r²SCAN predicts that Cl3 F1 N4 Th4 [Cm, monoclinic] has a mean bond length at the F site for 10-fold coordination of 3.241 angstrom and a mean bond length at the Cl site for 10-fold coordination of 3.457 angstrom.

r²SCAN predicts that Cl1 F3 N4 Th4 [Cm, monoclinic] has a mean bond length at the F site for 10-fold coordination of 3.042 angstrom and a mean bond length at the Cl site for 10-fold coordination of 3.164 angstrom.